tetragonal Hf3Ir5B2 (space group P4/mbm) (at the r2SCAN equilibrium geometry) was studied in PBEsol, where its product of bulk resistivity and electron mean free path for current along a, with constant mean free path equals 184 ×10⁻¹⁶ Ω m², its ρ₀λ product along c (constant mean free path approximation) equals 5.42 ×10⁻¹⁶ Ω m² and its product of bulk resistivity and electron mean free path ρ0λ (constant λ, conductivity averaged over directions) equals 15.4 ×10⁻¹⁶ Ω m².

Within r2SCAN on HSE06 geometries, W_i in corundum (Al2O3) (charge +1, spin 1/2, about Ci symmetry, nucleus: Al with 6 O at 1.83 to 1.98 Å, 3.69 Å from the atom with the most spin, mean of 2 alike) (remark: the sign means little, as η is near 1) is found to have a ²⁷Al nuclear quadrupole coupling constant (NQCC) of 2.92 MHz.

rutile TiO2 with 2 Mg for Ti and 2 O vacancies in 8 formula units (lowest arrangement found, stress-free, space group P1, the ideal rutile cell's axes a ≤ b, single domain at 0 K and fixed strain) was studied in LDA (remark: the same calculation in r2SCAN+rVV10 missed its lab check; the rutile cell is probably only metastable; undoped rutile TiO2 comes out much too soft), where its lowest principal static dielectric constant equals 18.2, its intermediate principal static dielectric constant equals 22.9 and its largest eigenvalue of the static dielectric tensor equals 32.9.

The H_i–O_i pair in monoclinic InGaZnO4 (space group P2/m) (ordered cation arrangement, net magnetization 1 μB (q = +2), 0 μB (q = +1), local-minimum rather than ground-state structure for q = +1) was studied in HISS + one-dimensional multiphonon theory with HSE06 coupling (remark: the pair isn't bound at some charges; one vibration describes it poorly; other routes probably dominate; such values missed their lab check badly, and real capture can be far faster), where its electron trapping cross-section at 300 K, direct multiphonon mechanism, trap charge +2 before capture equals 1.2e-22 cm².

The initial uptake of HfCl4 after the inhibitor trimethoxy(propyl)silane (100 Pa; a full layer wherever it stays) on bare W(110) versus amorphous Si3N4 with 4.3 NH2 and 4.3 NH per nm² (precursor pressure of 10 Pa) was studied in transition-state theory on rev-vdW-DF2//r2SCAN+rVV10 (no better than guessing on published processes) (remark: this method missed its lab check on sticking probabilities; first steps on ideal surfaces, not a film's selectivity; one patch of a glass that a learned potential made; the slab has a lower form; this approach missed its lab check on selectivity), where its log10 of the uptake selectivity for W(110) over Si3N4 (ratio of rates) at 150 °C equals 0.0.

the gas-phase dissociative ionization e⁻ + MnCl(CO)2 → MnCl(CO)⁺ + CO + 2 e⁻ was studied in CCSD(T)//ωB97X-D3(BJ) (remark: not checked against measurements), where its thermodynamic threshold energy at 0 K equals 7.59 eV.

a free pair of neutral niobium and barium atoms (collision: head-on, energy: CM frame, electronic state: lowest found) was studied in scalar-relativistic r2SCAN (remark: not checked against measurements), where its distance of closest approach r0 at E = 1 eV equals 2.105 Å, its distance of closest approach r0 at E = 3 eV equals 1.983 Å, its distance of closest approach r0 at E = 10 eV equals 1.772 Å, its distance of closest approach r0 at E = 30 eV equals 1.536 Å, its distance of closest approach r0 at E = 100 eV equals 1.247 Å and its distance of closest approach r0 at E = 300 eV equals 0.975 Å.

Within scalar-relativistic PBE0, a free pair of neutral copper and cesium atoms (zero of energy at infinitely separated atoms, lowest electronic state obtained) (remark: not checked against measurements) is found to have a pair interaction energy at an interatomic distance of 1.4 Å of 27.72 eV, a pair interaction energy at an interatomic distance of 1.5 Å of 18.05 eV, a pair interaction energy at an interatomic distance of 1.6 Å of 11.66 eV, a pair interaction energy at an interatomic distance of 1.8 Å of 4.627 eV, a pair interaction energy at an interatomic distance of 2 Å of 1.486 eV and a pair interaction energy at an interatomic distance of 2.2 Å of -0.006 eV.

the gas-phase dissociative ionization e⁻ + AlCl(OSiMe3) → Al(OSiMe3)⁺ + Cl + 2 e⁻ was studied in ωB97M-V//ωB97X-D3(BJ) (remark: not checked against measurements), where its thermodynamic threshold energy at 0 K equals 11.48 eV.

Within PBEsol ΔSCF on r2SCAN+rVV10 geometries, an S atom (in a molecule with no bond to the surface; bonded to H and C) of intact adsorbed PhSH on amorphous SiO2 with 4.1 Si-CH3 per nm² (coverage 0.69 per nm²) (remark: not checked against measurements; one small patch, and a learned potential made the glass) is found to have a core-level S 2p3/2 binding-energy shift (relative to S bonded to H and C in gaseous PhSH) of -1.14 eV.

P on Ti's site in tetragonal PbTiO3 (space group P4mm) was studied in DD-RSH-CAM (remark: this method missed its lab check on levels), where its PL band width W(300 K) for hole capture by the 0 state equals 0.74 eV.

Within DD-r2SCAN, Cr_Hf in monoclinic HfO2 (most stable configuration of each charge state) (remark: the supercell may bias an open shell's anisotropy; not checked against measurements) is found to have a lowest eigenvalue of the elastic dipole tensor in charge state 0 (positive for lattice expansion) of -15.2 eV, a median of the three elastic dipole tensor eigenvalues for the defect with charge 0 (positive when the crystal tends to expand) of -5.9 eV and a maximum eigenvalue of the elastic dipole tensor Pij for q = 0 (positive = expansive) of 0.3 eV.

Within B2GP-PLYP-D3(BJ)//ωB97X-D3(BJ), the gas-phase dipolar dissociation e⁻ + SnH2Cl → SnH2⁺ (ion–neutral complex) + Cl⁻ + e⁻ (remark: not checked against measurements) is found to have a thermodynamic threshold energy at 0 K of 6.91 eV.

the gas-phase reaction WBr4 → WBr3 + Br was studied in a collision-limit estimate on r2SCAN-D4//PBE0-D3(BJ) with Lindemann falloff (remark: not checked against measurements), where its log10 of the upper-bound first-order rate constant (s⁻¹) at 300 °C under 100 Pa of N2 equals -13.7.

antiperovskite Sc3SnC (at the r2SCAN equilibrium geometry) was studied in LAK, where its product of bulk resistivity and electron mean free path, ρ₀λ, for constant mean free path equals 20.0 ×10⁻¹⁶ Ω m².

Within rev-vdW-DF2//PBE0-D3(BJ), the gas-phase reaction Al(N(CH3)2)2(MeCp) → Al(N(CH3)2)2 + MeCp (remark: not checked against measurements) is found to have a molar enthalpy of reaction at 298 K of 282.0 kJ mol⁻¹.

the (10-14)[1-210] symmetric tilt grain boundary in hcp Hf was studied in PBEsol (remark: not checked against measurements; may depend on the cell's size), where its work of separation into two free surfaces equals 3.34 J/m^2.

Within r2SCAN-D4//ωB97X-D3(BJ), the gas-phase dissociation HfF4(PMe3) → HfF3(PMe3) + F (remark: not checked against measurements) is found to have a bond dissociation energy D_0 of 6.91 eV.

A freestanding 2.95 nm thick membrane with (110) surface orientation, made of cubic RhAl (space group Pm-3m) (d = 14 ML, current parallel to [1-10], T = 300 K) was studied in PBEsol on rescaled r2SCAN geometries (remark: not checked against measurements), where its width-normalised ballistic conductance for a chemical potential shift of -0.2 eV equals 13.3 G₀/nm, its width-normalised ballistic conductance for a chemical potential shift of -0.1 eV equals 13.1 G₀/nm, its width-normalised ballistic conductance for a chemical potential shift of +0.1 eV equals 15.1 G₀/nm and its width-normalised ballistic conductance for a chemical potential shift of +0.2 eV equals 17.8 G₀/nm.

Tricarbonyl(cycloheptatriene)molybdenum adsorbed on OH-terminated amorphous Ta2O5 (4.7 OH nm⁻²) (1.27 nm² periodic slab, gas held at 10 Pa) was studied in transition-state theory on HSE06-D3(BJ)//r2SCAN+rVV10 (remark: not checked against measurements; one patch of a glass that a learned potential made; the slab has a lower form), where its log10 of the equilibrium fractional coverage of the molecular (non-dissociated) precursor state at 250 °C, ignoring its reactions equals -0.3.

Within PBEsol, Mn at the Ru(0001)/β-Si3N4(0001) coincidence interface (interfacial solute density of one atom per 1.58 nm², 25:3 surface cells in coincidence at 30°, Si3N4 side strained by 2.6% and 2.6%) (remark: the same calculation in r2SCAN missed its lab check; an idealized interface, with no sites tried inside the Si3N4) is found to have a Rice-Wang ΔW_sep per solute, solute retained on the cleaved Ru surface (< 0 embrittling) of 0.23 eV.

a-HfO2/a-SiO2 interface with a nearby oxygen vacancy (0.3 Å into the amorphous HfO2 from interface 1, total charge +1, reaction: H in the O vacancy → the vacancy + H on a nearby anion) was studied in HSE06 + transition-state theory with a kT/h prefactor (remark: one path at one site in one model; not checked against measurements), where its log10(kf/s⁻¹) with zero-point energy correction at 125 °C equals -12.5 and its log10(kf/s⁻¹) with zero-point energy correction at 400 °C equals -1.9.

Within RPBE//rev-vdW-DF2, C-adatom-covered HfSi(210) (Si-terminated, axes b < c < a) (supercell area of 1.07 nm²) (remark: not checked against measurements; the surface itself rearranges; lies above a mixture of thinner and denser layers in rev-vdW-DF2) is found to have an integral formation energy per adsorbate at 9.4 nm⁻², CH4(g)/H2(g) references of 2.58 eV.

Within ωB97M-V//ωB97X-D3(BJ), the gas-phase ion-pair formation e⁻ + TeH(OSiMe3) → Te(OSiMe3)⁺ + H⁻ + e⁻ (remark: not checked against measurements) is found to have a thermodynamic threshold energy at 0 K of 9.72 eV.

Mo_Ti substitutional defect in amorphous Ru50Ti50 (unweighted average over sites) was studied in PBEsol on r2SCAN geometries (remark: not checked against measurements; a learned potential made the glass; only 1 site gave a value; sites were chosen for an easy hop of the host's atom), where its activation barrier for a jump into an adjacent vacant Ti site equals 2.12 eV.

InP (F-43m) at a substitutional Mg doping level of 3.1×10²⁰ cm⁻³ (In-site dopant fraction x = 1.56%) (periodic impurity array (q = 0), undoped r2SCAN+rVV10 latt. params., w/o SOC) was studied in r2SCAN (remark: not checked against measurements), where its v_doped/v_undoped (band velocity at the Fermi surface, supercell folding corrected) equals 0.97, its spectral weight retained by the unfolded band at EF equals 98 %, its Mg-projected weight of the band at EF equals 0.2 % and its projected weight of the undoped band on the atom to be replaced, at the Fermi surface equals 0.4 %.

The reaction O-H* + Ge2H6 → O-GeH2(GeH3)* + H2 on NH2/OH/NH-terminated amorphous Si2N2O (1.7, 3.4 and 3.4 groups/nm², respectively) (surface cell area 1.18 nm²) was studied in ωB97M-V//r2SCAN+rVV10 with a CCSD(T) cluster correction (remark: r2SCAN+rVV10 missed its lab check on barriers; its edge-sharing tetrahedra may be unusually reactive; one patch of a glass that a learned potential made; the slab has a lower form), where its transition-state energy relative to the separated reactants equals 1.46 eV.

The etch step *RuO + *O → RuO2(g) (the Ru is an adatom, and takes O from the terrace) on Ru(0001) with a terrace O coverage of 1.0 nm⁻² (1.01 nm² supercell) was studied in r2SCAN+rVV10 (remark: not checked against measurements; a structure isn't fully relaxed; its electronic state is in doubt; the open-shell product is less sure), where its ΔE_rxn including desorption of the products equals 5.73 eV, its energy to desorb the gaseous product equals 5.27 eV and its negative of the adsorption energy of the gaseous product in its most stable adsorbed form found equals 5.45 eV.

Within rev-vdW-DF2//r2SCAN+rVV10, the etch reaction PdCl2(s) + CO(g) → PdCl2(CO)(g) of PdCl2 (bulk) (space group Pnnm) (remark: only r2SCAN+rVV10 has a lab check's verdict) is found to have an overall reaction energy per atom removed of 0.88 eV.

the MoF(a) → Mo(a) + F(a) dissociation step on the Si-terminated Mo5Si3(110) facet was studied in harmonic transition-state theory on RPBE//rev-vdW-DF2, where its log10 of the forward rate constant in s⁻¹ at 200 °C equals -5.0, its log10 of the forward rate constant in s⁻¹ at 300 °C equals -2.0, its log10 of the forward rate constant in s⁻¹ at 400 °C equals 0.1 and its log10 of the site-normalized backward rate constant in s⁻¹ at unit coverages, 300 °C equals 6.2.

tetragonal (P42/nmc) HfO2:Y with Y at a cation-site fraction of 6.25% and compensating V_O at an O-site fraction of 1.56% (Hf30Y2O63 SQS supercell, one configuration, matched to the polar phase's (111) plane at -3% biaxial strain, own lowest-energy orientation) was studied in PBEsol (remark: not checked against measurements; the tetragonal cell is distorted, and is tetragonal only on average), where its shortest pseudocubic lattice parameter equals 5.116 Å, its pseudocubic lattice parameter bpc, with apc ≤ bpc ≤ cpc equals 5.133 Å and its longest pseudocubic lattice parameter equals 5.252 Å.

A Ga atom (bonded to 4 O at 1.81 to 1.92 Å) (the higher in coupling of 2 such) in amorphous phase of In-Ga-Zn-O with 1:3:2 cation stoichiometry (defect-free, melt-quenched sample 5) was studied in r2SCAN (remark: such values missed their lab check; a learned potential made the glass), where its ⁷¹Ga quadrupolar coupling constant C_Q equals 19.6 MHz and its η (EFG) equals 0.71.